According to HISS, O<sub>5</sub>TiV<sub>2</sub>(001) (Cmcm) (9.7 Å film) (remark: doubtful: this k-mesh is coarse for a metal) has an EA of 2.58 eV.
At the HSE06+D3(BJ) level, a sheet of Mo3S2Se4 (Cm) (1 layer) (remark: doubtful) shows an EA of 3.70 eV.
According to HSEsol, a sheet of PbSnSe2 (remark: doubtful) has an EA of 4.78 eV.
According to r2SCAN, CuSe<sub>2</sub>Y(11-20) (P3m1) (8.1 Å film) has an EA of 3.01 eV.